compound  system  functional  remark  passivation reaction energy (negative if exothermic) exchanging atoms with orthorhombic S8, Fermi level at mid-gap of amorphous InGaZn4O7 [eV]  energy change on passivating with H2S and liberating H2 (negative if exothermic), EF at mid-gap of amorphous InGaZn4O7 [eV]
S-decorated O vacancy near the interface of amorphous HfO2 on amorphous InGaZn4O7  0.2 Å from interface 1 on the amorphous HfO2 side  r²SCAN  one site in one model; the defect moves or rebonds away from this site; a lower structure may be missing; the passivant doesn't stay bonded at the defect; includes a wider rearrangement of the stack; an unsure charge correction; its depth differs with its charge; not checked against measurements  -1.07  -0.79